First-principles data

compound  symmetry  method  energy difference ΔE with respect to the Cm arrangement having 42% dissimilar-atom pairs [meV/atom]
monoclinic Cd$_4$SeTe$_3$  Pm  PBEsol  -1.856